DFT results

Task: estimate the PBEsol on HSE06 geometries result for a Be-for-Ga substitution in hexagonal GaN (charge 0, spin 1/2, about C3v symmetry, nucleus: Ga with 4 N at 1.93 to 1.95 Å, 1.94 Å from the atom with the most spin, mean of 3 alike) (remark: the isotropic part lacks core polarization).
Answer: ⁶⁹Ga isotropic hyperfine coupling -71.1 MHz and axial hyperfine coupling constant b of ⁶⁹Ga (with A∥ = a + 2b) -1.36 MHz

Q: What does r2SCAN on HSE06 geometries give for a Te-for-O substitution in monoclinic Ga2O3 (charge +1, spin 1/2, on the O site with 3 Ga at a mean 1.91 Å, about Cs symmetry, nucleus: Ga with 4 O at 1.82 to 1.89 Å, 3.12 Å from the atom with the most spin, mean of 2 alike) (remark: this charge is never the stable one; the isotropic part lacks core polarization; in a test radical the isotropic part was over 25% off the all-electron value)?
A: The ⁶⁹Ga isotropic hyperfine coupling is -30.8 MHz and the axial hyperfine coupling constant b of ⁶⁹Ga (with A∥ = a + 2b) is 0.89 MHz.

Q: What does r2SCAN on HSE06 geometries give for a Si-for-Ga substitution next to an O-for-As substitution in cubic GaAs (charge -1, spin 1/2, about Cs symmetry, nucleus: Ga with 4 As at 2.44 to 2.46 Å, 4.37 Å from the atom with the most spin, mean of 2 alike) (remark: this charge is never the stable one; the isotropic part lacks core polarization; in a test radical the isotropic part was over 25% off the all-electron value)?
A: The ⁶⁹Ga isotropic hyperfine coupling is 81.9 MHz and the axial hyperfine coupling constant b of ⁶⁹Ga (with A∥ = a + 2b) is 2.53 MHz.